With PBEsol, we obtain for the (001) surface of SiSn in P4322 (8.9 Å film, hydrogen-capped) an electron affinity of 3.68 eV.
Calculations on a EuTiO3Cl(110) slab in C2/m, monoclinic (10.7 Å film) with r²SCAN yield an electron affinity of 6.28 eV.